According to optB86b-vdW, MoS₅Se₃V₃ (P3m1, trigonal) has a mean density of states in a window of roughly ±0.4 eV centred on EF of 0.396 states/eV per atom, a spin polarization ratio near the Fermi energy of -18.09 % and a maximum local spin moment of 0.779 μ_B.

According to GGA-PBEsol, CsKLi₂Te₂ (P4mm, tetragonal) has a formation energy per atom of -1.07 eV per atom.